With r2SCAN, we obtain for a Zn atom (with a share of the trapped electrons; neighbours O at 1.87, 1.89 and 1.89 Å; nearest metal Zn at 2.91 Å; 2.4 Å from the defect) at an O vacancy (charge 0; the missing O was bonded to 2 In and 2 Zn; nearest metals In at 1.5 Å, Zn at 1.9 Å, Zn at 2.4 Å, In at 2.5 Å and Zn at 2.9 Å) in amorphous InZnO_x (In/Zn = 1/2) (remark: such values missed their lab check; a learned potential made the glass; includes a lasting rearrangement of the glass) a ⁶⁷Zn quadrupolar coupling constant C_Q of 51.4 MHz and an asymmetry parameter of the nuclear quadrupole interaction of 0.16. With HSE06 on r2SCAN geometries, we obtain for a Zn atom (bonded to 4 O; 3.45 Å from the defect) at an O vacancy (charge 0; the missing O was bonded to 1 In, 1 Ga and 1 Zn; nearest metals Ga at 1.4 Å, Zn at 1.6 Å, In at 2.1 Å, Zn at 3.3 Å and Zn at 3.4 Å) in amorphous InGaZnO_x (In/Ga/Zn molar ratio 5/1/3) (remark: such values missed their lab check; a learned potential made the glass) a ⁶⁷Zn quadrupolar coupling constant C_Q of -21.2 MHz. With LAK on r2SCAN geometries, we obtain for a Zn atom (bonded to 4 O; 3.85 Å from the defect) at an O vacancy (charge 0; the missing O was bonded to 1 Ga and 3 Zn; nearest metals Zn at 1.5 Å, Ga at 1.6 Å, Zn at 2.0 Å, Zn at 2.7 Å and Zn at 3.5 Å) in amorphous InGaZnO_x (In/Ga/Zn molar ratio 1/3/6) (remark: such values missed their lab check; a learned potential made the glass) a ⁶⁷Zn quadrupolar coupling constant C_Q of 22.1 MHz. With r2SCAN, we obtain for a Zn atom (bonded to 4 O; 3.94 Å from the defect) at an O vacancy holding two H (charge 0; as two H on metals; the missing O was bonded to 2 In, 1 Ga and 1 Zn; nearest metals In at 2.0 Å, In at 2.2 Å, Ga at 2.3 Å, Zn at 2.8 Å and Ga at 3.3 Å) in amorphous In-Ga-Zn oxide (In:Ga:Zn = 3:1:2) (remark: such values missed their lab check; a learned potential made the glass; includes a lasting rearrangement of the glass) a ⁶⁷Zn quadrupolar coupling constant C_Q of 14.2 MHz and an asymmetry parameter of the nuclear quadrupole interaction of 0.83.